DFT results

single Zr atom on S-deficient freestanding monolayer 1H-NbS$_{2}$, one S atom removed from the top surface
functional: rev-vdW-DF2
remark: not checked against measurements
crossing barrier from the upper face to the lower face, with the landed adatom as initial state: 1.83 eV
activation energy for passing through the sheet from below, starting from the landing site: 2.13 eV

single Cu adatom on freestanding single-layer h-BN with an N-centred tetravacancy (central N and its three neighbours removed)
functional: r2SCAN+rVV10
remark: not checked against measurements; the atom falls into the opening, which then holds it; leaving the opening costs more
energy barrier for passing through the monolayer from the landing site: 0.00 eV

single Ta atom on S-deficient freestanding monolayer 1H-WS$_{2}$, one S atom removed from the top surface
functional: rev-vdW-DF2 on r2SCAN+rVV10 geometries
remark: not checked against measurements; from below, a trap on the path costs more to leave
crossing barrier from the upper face to the lower face, with the landed adatom as initial state: 3.92 eV
activation energy for passing through the sheet from below, starting from the landing site: 0.51 eV

single manganese adatom on suspended monolayer PtSe$_{2}$ (1T polytype) without defects
functional: HSE06+rVV10 on r2SCAN+rVV10 geometries
remark: not checked against measurements; may not be converged; a trap on the path costs more to leave; assumes that the spin changes freely
energy barrier for passing through the monolayer from the landing site: 1.44 eV

single Sn atom on freestanding graphene with a V3 defect
functional: rev-vdW-DF2 on r2SCAN+rVV10 geometries
remark: not checked against measurements; leaving the opening costs more
energy barrier for passing through the monolayer from the landing site: 1.00 eV

one Ta atom on free-standing pristine monolayer 1H-MoTe2
functional: HSE06+rVV10 on r2SCAN+rVV10 geometries
remark: not checked against measurements; the top is a crossing of two electronic states; a trap on the path costs more to leave; assumes that the spin changes freely
energy barrier for passing through the monolayer from the landing site: 0.30 eV

one Ir atom on free-standing monolayer 1H-MoTe2 with one Mo vacancy
functional: HSE06+rVV10 on r2SCAN+rVV10 geometries
remark: not checked against measurements; a trap on the path costs more to leave; leaving the opening costs more
energy barrier for passing through the monolayer from the landing site: 0.66 eV

Y adatom on free-standing bicrystalline graphene with a pentagon-heptagon tilt boundary, θ = 21.8°
functional: r2SCAN+rVV10
remark: not checked against measurements
energy barrier for passing through the monolayer from the landing site: 6.72 eV